Mg2O4Sn (space group Pbam, orthorhombic) was studied in HSE06+BSE, where its index of refraction at 589 nm (excitons included) equals 1.939.
InB4NAs4 (space group R3m) (+1.2% biaxial strain in the (10-10) plane) was studied in PBEsol, where its ΔE vs. the undeformed cell equals 3.957 meV atom⁻¹ and its average in-plane normal stress (+ tensile, − compressive) equals 3.679 GPa.
Within PET-OMAD-S (machine-learned potential), Sc2AgSn (space group Fm-3m) (remark: without LO-TO splitting) is found to have a highest Γ-point phonon frequency of 211 cm-1.
Within r²SCAN+rVV10, CuNiSb2Sr2 (space group P-6m2, hexagonal) (+2.4% biaxial strain in the (0001) plane, other dimensions held) is found to have a density of electronic states g(E) within roughly 0.2 eV on either side of the Fermi level of 0.650 states/eV per atom, a ΔE vs. the undeformed cell of 15.65 meV atom⁻¹ and an average in-plane normal stress (+ tensile, − compressive) of 3.807 GPa.
Within r2SCAN, O4SiTi (space group I41/amd, tetragonal) is found to have a maximum zone-centre vibrational frequency of the computational cell of 1030 cm-1.
Within r²SCAN+D3(BJ), H2InI5 (space group P1) is found to have a theoretical bandgap energy of 2.7 eV.
WCuAl4 (space group I4/mmm) was studied in WC, where its density of electronic states g(E) within roughly 0.2 eV on either side of the Fermi level equals 0.146 states/eV per atom.
Ge2PtSSe5 (space group Cm, monoclinic) was studied in r²SCAN+rVV10, where its mass density equals 6.367 g/cm3, its mean nearest-neighbor separation equals 2.475 Å, its lattice parameter a equals 13.44 Å, its length of lattice vector b equals 3.612 Å, its unit-cell edge length c equals 8.609 Å and its conventional unit-cell parameter β equals 106.7 deg.
Within HSE06, IrRh3 (space group P-6m2, hexagonal) is found to have a density of electronic states g(E) within roughly 0.2 eV on either side of the Fermi level of 1.237 states/eV per atom and an average electron speed at the Fermi level of 4.609 10⁵ m/s.
Within PBEsol, AuCsTe2Zn (space group Cmme, orthorhombic) is found to have an E_f of -0.5 eV per atom.
Within HSE06, KNaLi2Be4P4 (space group C2/m) is found to have a theoretical bandgap energy of 2.0 eV.
NaLiBe2Sb2 (space group P-3m1) was studied in PET-OMat-S (machine-learned potential), where its E_f equals -0.2 eV per atom.
IrVZr (space group Imma, orthorhombic) was studied in optB88-vdW, where its density of electronic states g(E) within roughly 0.2 eV on either side of the Fermi level equals 0.798 states/eV per atom.
AgPtW (space group P4/nmm, tetragonal) (-1.2% biaxial strain in the (001) plane) was studied in PET-OMat-S (machine-learned potential), where its atomic volume equals 16 Å³/atom.
Within PBEsol, Co4ErMn (space group F-43m, cubic) is found to have a density of electronic states g(E) within roughly 0.2 eV on either side of the Fermi level of 1.449 states/eV per atom, a near-EF spin polarization of -75.44 % and a maximum spin magnetic moment on a single atom of 3.603 Bohr magnetons.
Mn3RuSi4Y2 (space group C222, orthorhombic) was studied in r2SCAN, where its density of electronic states g(E) within roughly 0.4 eV on either side of the Fermi level equals 0.498 states/eV per atom, its near-EF spin polarization equals -7.51 %, its maximum zone-centre vibrational frequency of the computational cell equals 403.0 cm-1, its maximum spin magnetic moment on a single atom equals 2.923 Bohr magnetons and its formation energy referenced to the I4/mmm phases of YMn2Si2 and YRu2Si2 equals -7.096 meV atom⁻¹.
NiRu (space group P4/nmm, tetragonal) was studied in PBEsol, where its density of electronic states g(E) within roughly 0.2 eV on either side of the Fermi level equals 1.289 states/eV per atom, its average electron speed at the Fermi level equals 3.503 10⁵ m/s, its ħω_p (directional average) equals 6.951 eV, its ωp (basal plane) equals 7.388 eV, its ħω_p,c equals 5.983 eV and its direction-averaged resistivity scaling figure of merit (ρ0λ) equals 4.556 10⁻¹⁶ Ω m².
Within PBEsol+DMFT, CoPS (space group P213) is found to have a theoretical bandgap energy of 1.2 eV. In experiments on CoPS (pyrite-type derivative, tetragonal), the band gap is 0.4 eV (298 K).
Within PET-OMAD-S (machine-learned potential), Hg2Zn2Se3Te (space group Cm) (remark: without LO-TO splitting) is found to have a highest Γ-point phonon frequency of 211 cm-1.
GeTiV (space group Pmmn, orthorhombic) was studied in PET-OMAD-S (machine-learned potential) (remark: doubtful: it relaxed to a cell whose proportions differ from the given one's by over 8%), where its atomic volume equals 15 Å³/atom.
Within HSE06, anatase O2Ti (space group I41/amd, tetragonal) is found to have a theoretical bandgap energy of 3.6 eV. As measured, it has a band gap of 3.2 eV (anatase, bulk).
Within r²SCAN+D3(BJ)-ATM, Sr4SSe3 (space group Pmmm) is found to have an atomic volume of 30 Å³/atom.
TiV2SiC4 (space group P3m1) was studied in PBEsol, where its density of electronic states g(E) within roughly 0.2 eV on either side of the Fermi level equals 0.389 states/eV per atom, its VRH shear modulus G equals 68.40 GPa, its Hill-averaged Young's modulus equals 184.4 GPa, its single-crystal elastic constant C11 equals 314.8 GPa, its single-crystal elastic constant C12 equals 145.9 GPa and its single-crystal elastic constant C13 equals 147.0 GPa.
ordered CuAlSTe0.5Se0.5 (space group P1, triclinic) was studied in mTASK, where its hole effective mass (harmonic mean over directions) equals 0.623 m_0.